Relaxed structures from a DFT study of As on P's site at the P core of the 30° Shockley partial in InP (F-43m)

They can include metastable forms and reference structures, such as a clean host or a free molecule. Learned potentials proposed many of the starting structures, and made any amorphous part.

The defect in the dipole's cell (AsIn288P287, charge +2), relaxed in r2SCAN:
576
Lattice="22.3452 -20.4671 0.9988 21.172 20.4671 -0.9253 0 0 16.707" pbc="T T T"
P 13.007 9.784 -0.4
P 27.513 9.78 -0.254
In 15.434 10.626 -0.277
In 29.907 10.645 -0.341
P 15.465 13.193 -0.259
In 17.975 3.837 -0.151
P 17.897 6.388 -0.224
P 25.141 6.375 -0.188
In 20.314 7.227 -0.187
In 27.54 7.229 -0.246
P 20.285 9.782 -0.207
In 22.697 10.627 -0.201
P 22.697 13.183 -0.167
In 17.892 14.038 -0.18
In 25.103 14.032 -0.201
P 22.81 2.967 -0.098
In 25.208 3.823 -0.121
P 17.962 16.6 -0.094
P 25.125 16.585 -0.121
In 20.389 17.468 -0.068
In 15.862 0.441 0.038
In 22.941 0.415 0.038
P 13.524 -0.48 0.141
In 20.703 -2.983 0.176
In 13.55 -3.034 0.292
In 27.993 -2.993 0.254
P 30.526 -7.236 0.4
P 32.969 -3.755 0.389
In 11.178 -6.569 0.479
In 32.945 -6.347 0.494
P 11.229 -4.057 0.486
P 8.738 -7.284 0.618
In 6.344 -3.022 0.728
In 35.413 -2.97 0.83
P 6.383 -0.461 0.851
In 4.056 0.465 0.985
P 42.941 -0.438 1.083
In 40.55 0.43 1.139
P 35.646 -0.417 1.232
P 4.393 3.001 1.234
In 6.835 3.846 1.262
P 6.917 6.398 1.414
In 35.96 3.922 1.501
P 35.977 6.459 1.549
P 9.981 -0.651 1.621
In 9.361 7.197 1.62
P 11.911 2.922 1.716
P 33.547 3.154 1.719
In 31.141 7.295 1.706
P 31.133 9.834 1.73
In 11.795 10.659 1.669
In 14.318 3.824 1.844
P 14.249 6.382 1.769
P 28.761 6.395 1.836
P 16.655 9.789 1.822
In 26.309 10.629 1.842
In 28.803 3.845 1.904
P 21.525 6.377 1.91
In 16.671 7.229 1.854
In 23.933 7.225 1.901
P 23.904 9.78 1.885
In 19.075 10.632 1.879
P 19.092 13.192 1.912
P 26.305 13.183 1.873
In 21.508 14.043 1.93
P 19.187 2.976 1.961
P 26.421 2.969 1.972
In 21.596 3.823 1.98
P 21.565 16.602 2.017
In 23.978 17.468 1.993
P 31.31 -0.454 2.08
P 24.178 -0.443 2.126
In 12.243 0.41 2.143
In 19.351 0.428 2.143
In 26.569 0.418 2.099
In 33.545 0.676 2.14
In 21.941 -16.616 2.239
P 16.951 -0.425 2.189
P 19.528 -17.481 2.28
P 22.006 -14.059 2.329
In 24.425 -13.21 2.338
In 21.996 -6.391 2.343
P 21.93 -3.836 2.269
In 17.103 -2.978 2.301
In 24.34 -2.995 2.282
In 17.214 -13.176 2.389
P 24.445 -10.651 2.372
P 17.205 -10.629 2.421
In 19.616 -9.786 2.373
In 26.866 -9.809 2.421
P 19.585 -7.233 2.358
P 26.857 -7.247 2.392
In 14.754 -6.399 2.445
P 14.71 -3.845 2.407
P 29.237 -3.84 2.373
In 31.659 -2.99 2.428
In 29.278 -6.407 2.469
In 9.966 -3.112 2.47
P 31.727 -10.692 2.567
In 12.376 -9.811 2.562
P 12.358 -7.266 2.605
P 34.163 -7.228 2.607
In 7.533 -6.436 2.715
In 36.598 -6.416 2.82
P 7.558 -3.886 2.772
In 7.815 0.372 2.787
P 36.659 -3.848 2.901
In 39.108 -3.017 3.001
P 2.965 -0.439 3.092
In 0.578 0.436 3.145
P 39.361 -0.462 3.217
In 37 0.417 3.294
As 8.148 2.929 3.384
P 37.114 2.981 3.551
P 10.597 6.322 3.734
In 34.779 7.285 3.656
In 10.664 3.743 3.765
In 32.342 4.007 3.814
P 32.349 6.523 3.798
In 13.012 7.219 3.84
P 13.011 9.792 3.778
In 29.925 10.659 3.832
In 27.55 7.244 3.928
P 27.525 9.795 3.922
In 15.436 10.635 3.902
P 15.458 13.201 3.922
P 15.532 2.972 3.976
P 30.017 2.985 3.985
In 17.957 3.819 4.033
P 17.89 6.376 3.955
P 25.152 6.38 3.988
In 20.307 7.223 3.991
P 20.286 9.781 3.969
In 22.699 10.633 3.975
P 22.713 13.192 4.008
In 17.885 14.038 4.002
In 25.122 14.048 3.975
P 22.817 2.97 4.076
In 25.213 3.827 4.054
P 17.945 16.598 4.096
P 25.184 16.608 4.055
In 20.369 17.461 4.115
P 27.735 -0.458 4.223
P 20.59 -0.436 4.218
In 15.663 0.427 4.24
In 22.982 0.42 4.208
In 30.095 0.424 4.164
P 23.128 -17.475 4.326
In 25.552 -16.613 4.337
In 18.343 -16.61 4.381
P 25.627 -14.057 4.432
In 20.807 -13.2 4.424
P 23.209 -7.241 4.439
In 18.38 -6.39 4.449
P 18.32 -3.837 4.382
P 25.565 -3.847 4.389
In 20.721 -2.987 4.353
In 27.981 -3.006 4.436
P 13.223 -0.435 4.368
P 18.394 -14.054 4.465
In 28.052 -13.214 4.501
P 28.088 -10.65 4.521
P 20.815 -10.643 4.46
In 16.006 -9.79 4.521
In 23.231 -9.799 4.457
P 15.977 -7.242 4.516
In 25.626 -6.405 4.469
In 13.476 -2.985 4.473
P 13.604 -10.647 4.617
In 30.516 -9.811 4.636
P 30.528 -7.234 4.577
P 32.982 -3.757 4.565
In 11.114 -6.357 4.667
In 32.949 -6.35 4.67
P 11.059 -3.768 4.684
P 8.734 -7.258 4.794
In 6.428 -3.01 4.907
In 35.442 -3.005 4.992
P 6.724 -0.454 4.996
In 4.286 0.425 5.131
P 42.876 -0.445 5.278
In 40.496 0.435 5.347
In 33.547 0.669 5.326
P 35.785 -0.465 5.384
P 4.428 2.98 5.417
In 6.856 3.835 5.512
P 6.928 6.393 5.594
In 35.974 3.921 5.653
P 35.98 6.457 5.731
In 9.367 7.201 5.793
In 11.796 10.661 5.847
P 11.866 2.891 5.947
P 33.569 3.131 5.858
In 31.137 7.303 5.908
P 31.132 9.841 5.914
In 14.293 3.798 6.046
P 14.236 6.362 5.951
P 28.757 6.399 6.013
In 16.662 7.217 6.031
P 16.651 9.779 5.997
In 26.308 10.624 6.018
P 19.193 2.976 6.135
In 28.797 3.849 6.058
P 21.527 6.377 6.084
In 23.935 7.224 6.074
P 23.902 9.778 6.06
In 19.073 10.625 6.055
P 19.095 13.186 6.085
P 26.299 13.176 6.056
In 21.511 14.042 6.102
P 31.436 -0.409 6.23
P 26.417 2.969 6.15
In 21.601 3.824 6.154
P 21.571 16.601 6.184
In 23.983 17.476 6.152
P 16.971 -0.435 6.285
P 24.164 -0.445 6.323
In 19.365 0.427 6.277
In 26.551 0.418 6.306
In 21.931 -16.611 6.42
P 19.516 -17.478 6.461
P 22.002 -14.055 6.507
In 24.418 -13.199 6.518
P 24.446 -10.642 6.549
P 19.583 -7.233 6.542
In 21.995 -6.392 6.524
P 14.711 -3.854 6.533
P 21.928 -3.837 6.455
P 29.254 -3.826 6.547
In 17.103 -2.986 6.457
In 24.338 -2.996 6.463
In 17.217 -13.176 6.566
P 17.206 -10.628 6.606
In 19.616 -9.786 6.554
In 26.868 -9.802 6.6
P 26.863 -7.239 6.568
In 14.76 -6.406 6.602
In 29.286 -6.396 6.646
In 31.675 -2.955 6.594
In 12.11 0.401 6.564
P 31.729 -10.689 6.742
In 12.376 -9.816 6.697
P 12.361 -7.272 6.694
P 34.162 -7.226 6.787
In 7.528 -6.454 6.904
In 9.927 -3.1 6.912
In 36.595 -6.41 7.006
P 7.53 -3.909 6.996
P 36.645 -3.84 7.101
In 39.091 -3 7.188
P 2.996 -0.429 7.185
In 7.68 0.444 7.222
In 0.604 0.436 7.267
P 39.281 -0.44 7.423
In 36.905 0.478 7.53
P 8.091 2.961 7.596
P 9.934 -0.627 7.736
P 37.098 3.019 7.738
In 34.768 7.299 7.832
P 10.576 6.322 7.913
In 10.562 3.743 7.95
In 32.35 3.914 7.969
P 32.362 6.458 7.967
In 12.999 7.21 8.016
P 13.007 9.785 7.953
In 29.907 10.645 8.013
P 17.898 6.389 8.131
In 27.54 7.23 8.108
P 20.286 9.783 8.147
P 27.513 9.78 8.1
In 15.434 10.627 8.076
P 15.465 13.194 8.095
P 15.566 2.976 8.155
P 29.999 3.004 8.155
In 17.975 3.838 8.208
In 25.208 3.824 8.233
P 25.142 6.375 8.166
In 20.314 7.228 8.168
In 22.698 10.629 8.152
P 22.7 13.185 8.187
In 17.892 14.038 8.174
In 25.106 14.035 8.153
P 25.129 16.589 8.234
In 30.183 0.468 8.289
P 22.81 2.967 8.255
P 17.962 16.6 8.26
In 20.389 17.468 8.287
P 20.54 -0.432 8.402
P 27.806 -0.441 8.385
In 15.864 0.442 8.393
In 22.941 0.415 8.392
P 23.13 -17.476 8.496
In 25.552 -16.614 8.502
In 20.703 -2.983 8.529
P 13.526 -0.48 8.496
In 18.342 -16.607 8.564
P 18.395 -14.052 8.643
P 25.63 -14.057 8.6
In 20.807 -13.199 8.604
P 20.82 -10.643 8.637
In 23.234 -9.796 8.636
P 23.216 -7.239 8.615
In 18.366 -6.385 8.627
In 25.633 -6.399 8.645
P 18.297 -3.83 8.561
P 25.577 -3.84 8.564
In 13.551 -3.034 8.646
In 27.993 -2.993 8.607
In 28.057 -13.216 8.676
P 28.088 -10.652 8.698
In 15.99 -9.785 8.699
P 15.957 -7.232 8.697
P 32.969 -3.755 8.742
P 13.577 -10.62 8.794
In 30.516 -9.813 8.812
P 30.526 -7.235 8.755
In 11.177 -6.563 8.834
In 32.945 -6.347 8.848
P 11.228 -4.05 8.843
P 8.74 -7.284 8.972
In 6.347 -3.009 9.088
In 35.413 -2.97 9.184
P 6.391 -0.446 9.219
In 4.058 0.468 9.341
P 42.94 -0.439 9.437
In 40.549 0.43 9.493
P 35.646 -0.416 9.586
P 4.405 3.002 9.597
In 6.859 3.83 9.668
P 6.92 6.388 9.778
In 35.96 3.922 9.854
P 35.977 6.458 9.902
P 9.975 -0.637 9.98
In 9.359 7.198 9.977
In 11.794 10.657 10.024
P 11.895 2.92 10.077
P 33.546 3.154 10.072
P 14.246 6.381 10.123
In 31.142 7.295 10.06
P 31.134 9.834 10.083
In 14.305 3.824 10.205
P 28.761 6.395 10.19
In 16.669 7.227 10.208
P 16.653 9.787 10.176
P 23.904 9.78 10.239
In 19.074 10.631 10.233
In 26.31 10.63 10.196
P 26.306 13.183 10.227
P 19.189 2.976 10.317
P 26.422 2.969 10.325
In 21.597 3.824 10.334
In 28.804 3.844 10.257
P 21.526 6.377 10.264
In 23.933 7.226 10.255
P 19.091 13.191 10.265
In 21.507 14.043 10.283
In 23.977 17.468 10.347
P 31.31 -0.454 10.434
P 21.564 16.602 10.371
P 16.953 -0.426 10.544
P 24.178 -0.443 10.479
In 12.244 0.409 10.497
In 19.352 0.427 10.497
In 26.569 0.418 10.452
In 33.545 0.676 10.495
P 19.525 -17.481 10.635
In 21.937 -16.615 10.595
P 21.93 -3.836 10.622
In 24.34 -2.994 10.634
P 22.005 -14.059 10.684
In 17.214 -13.176 10.742
In 24.423 -13.208 10.694
P 24.444 -10.649 10.727
In 19.616 -9.786 10.726
P 19.585 -7.233 10.711
P 26.856 -7.245 10.746
In 21.996 -6.39 10.696
P 29.237 -3.84 10.727
In 17.105 -2.979 10.655
P 17.205 -10.629 10.774
In 26.864 -9.806 10.777
In 14.755 -6.4 10.798
In 29.278 -6.406 10.823
P 14.711 -3.846 10.761
In 9.963 -3.102 10.825
In 31.659 -2.99 10.781
P 31.726 -10.691 10.922
In 12.377 -9.811 10.915
P 12.359 -7.266 10.957
P 34.163 -7.229 10.961
In 7.534 -6.436 11.068
P 7.56 -3.886 11.126
In 36.598 -6.417 11.174
In 7.822 0.427 11.15
P 36.658 -3.849 11.255
In 39.107 -3.018 11.355
P 2.964 -0.439 11.445
In 0.577 0.436 11.499
P 39.36 -0.463 11.57
In 36.999 0.416 11.647
P 8.137 2.925 11.732
P 37.111 2.98 11.905
In 34.779 7.285 12.01
In 10.595 3.72 12.105
P 10.584 6.305 12.087
P 13.006 9.782 12.131
In 32.342 4.007 12.167
P 32.349 6.522 12.152
In 13.001 7.206 12.193
In 29.926 10.657 12.185
P 15.529 2.969 12.329
P 30.017 2.985 12.338
P 17.888 6.375 12.309
P 25.152 6.38 12.341
In 20.306 7.223 12.345
In 27.55 7.244 12.281
P 20.286 9.781 12.323
P 27.525 9.795 12.275
In 15.431 10.629 12.255
In 22.699 10.634 12.329
P 15.456 13.197 12.275
In 25.124 14.052 12.329
P 22.819 2.97 12.43
In 17.954 3.818 12.387
In 25.214 3.827 12.408
P 22.714 13.193 12.362
In 17.883 14.035 12.356
P 17.943 16.596 12.45
P 25.189 16.613 12.407
In 30.095 0.424 12.517
In 20.367 17.46 12.468
P 27.735 -0.458 12.577
P 20.591 -0.436 12.572
In 15.663 0.425 12.593
In 22.982 0.42 12.562
P 23.126 -17.475 12.679
In 18.34 -16.61 12.735
In 25.55 -16.613 12.689
P 18.321 -3.838 12.736
P 25.564 -3.845 12.742
In 20.722 -2.988 12.706
P 13.224 -0.436 12.721
P 18.393 -14.054 12.818
P 25.626 -14.056 12.786
In 20.805 -13.199 12.777
P 20.814 -10.643 12.813
In 23.229 -9.797 12.811
P 23.208 -7.24 12.792
In 18.381 -6.39 12.803
In 25.625 -6.403 12.823
In 13.477 -2.986 12.827
In 27.981 -3.005 12.789
In 28.052 -13.213 12.856
P 28.087 -10.649 12.874
In 16.006 -9.79 12.875
P 15.978 -7.243 12.869
P 30.527 -7.233 12.931
P 32.982 -3.758 12.919
P 13.605 -10.647 12.969
In 30.515 -9.811 12.99
In 11.115 -6.358 13.019
In 32.948 -6.351 13.024
P 11.06 -3.769 13.034
P 8.735 -7.26 13.146
In 6.433 -3.001 13.255
In 35.442 -3.006 13.346
P 6.731 -0.442 13.342
In 4.287 0.426 13.482
P 42.874 -0.446 13.63
P 35.785 -0.466 13.738
In 40.495 0.435 13.7
In 33.547 0.669 13.679
P 4.441 2.981 13.759
In 6.882 3.813 13.808
P 6.93 6.377 13.938
In 35.973 3.921 14.008
P 35.98 6.457 14.085
In 9.363 7.198 14.144
P 33.568 3.131 14.212
In 11.795 10.659 14.2
P 11.843 2.885 14.285
P 14.231 6.357 14.304
In 31.137 7.303 14.262
P 31.132 9.84 14.267
In 14.275 3.792 14.392
In 28.798 3.849 14.412
P 21.527 6.376 14.437
P 28.757 6.399 14.367
In 16.658 7.213 14.384
In 23.934 7.224 14.427
P 16.649 9.776 14.35
P 23.902 9.777 14.414
In 19.071 10.623 14.408
In 26.307 10.624 14.371
P 19.094 13.184 14.438
P 26.298 13.175 14.409
P 19.194 2.975 14.486
P 26.418 2.969 14.504
In 21.601 3.823 14.506
In 21.51 14.041 14.455
P 21.571 16.601 14.537
In 23.983 17.475 14.504
P 16.972 -0.436 14.639
P 31.436 -0.409 14.584
In 19.365 0.426 14.63
P 24.165 -0.444 14.677
In 26.551 0.418 14.66
P 19.513 -17.478 14.814
In 21.927 -16.61 14.772
P 21.928 -3.837 14.809
In 17.103 -2.987 14.81
In 24.338 -2.996 14.817
P 22 -14.055 14.86
In 17.217 -13.176 14.92
In 24.416 -13.198 14.87
P 24.444 -10.64 14.902
In 19.616 -9.786 14.908
P 19.583 -7.233 14.897
P 26.862 -7.237 14.921
In 21.995 -6.392 14.878
P 14.712 -3.855 14.886
P 29.253 -3.826 14.9
In 31.675 -2.954 14.947
In 12.106 0.399 14.916
P 17.205 -10.628 14.96
In 12.377 -9.817 15.05
In 26.866 -9.799 14.952
P 12.362 -7.274 15.046
In 14.76 -6.407 14.956
In 29.286 -6.395 15
P 31.727 -10.692 15.095
P 34.161 -7.229 15.14
In 7.528 -6.455 15.254
P 7.529 -3.911 15.342
In 9.928 -3.107 15.262
In 36.594 -6.411 15.36
P 36.645 -3.841 15.454
In 39.09 -3.001 15.541
P 2.995 -0.429 15.534
In 0.603 0.436 15.618
In 7.682 0.442 15.575
P 39.281 -0.441 15.777
In 36.905 0.478 15.883
P 8.091 2.961 15.918
P 9.933 -0.636 16.086
P 37.098 3.019 16.092
In 34.768 7.299 16.186
In 10.561 3.741 16.302
In 32.35 3.914 16.324
P 10.576 6.32 16.264
P 32.362 6.458 16.321
In 12.999 7.209 16.37
P 15.565 2.974 16.497
P 29.999 3.004 16.509
In 30.183 0.468 16.643
P 27.806 -0.441 16.739
P 23.132 -17.476 16.843
In 25.554 -16.614 16.842
P 20.54 -0.432 16.756
In 18.342 -16.607 16.919
P 25.63 -14.057 16.949
P 18.297 -3.83 16.915
P 25.577 -3.84 16.918
P 18.395 -14.052 16.997
In 20.807 -13.199 16.957
In 28.057 -13.216 17.017
P 28.088 -10.652 17.045
P 20.82 -10.643 16.991
In 23.234 -9.796 16.99
P 23.216 -7.239 16.969
In 18.365 -6.385 16.982
In 25.633 -6.399 16.999
P 13.577 -10.62 17.148
In 15.989 -9.785 17.053
P 15.957 -7.232 17.051
In 30.516 -9.814 17.165
